Calculated properties

Crystal; Symmetry; System; Theory; Mean hole mass in HSE06 [mₑ]
Ga₇AlAs₈; F4̄3m; -; HSE06 with spin-orbit coupling where it matters, averaged at 300 K, over all directions; 0.40
LaYTe3; Pnma; carriers: holes; HSE06 with spin-orbit coupling where it matters, averaged at 300 K, over all directions; 0.63
AgCuCdSiTe₄; I4̄; -; HSE06 with spin-orbit coupling where it matters, averaged at 300 K, over all directions; 0.46